- rutile SnO2 (P42/mnm), C on O's site, charge -1, spin 1/2, about C2v symmetry, nucleus: Sn with 6 O at 2.03 to 2.07 Å, 4.85 Å from the atom with the most spin, mean of 4 alike: DD-PBE0 on HSE06 geometries (remark: rough, as it's sensitive to the k-mesh; the isotropic part lacks core polarization) Fermi contact term of the ¹¹⁹Sn hyperfine interaction -23.8 MHz, A<sub>dip</sub>(¹¹⁹Sn) (A∥ = A<sub>iso</sub> + 2A_dip) -1.59 MHz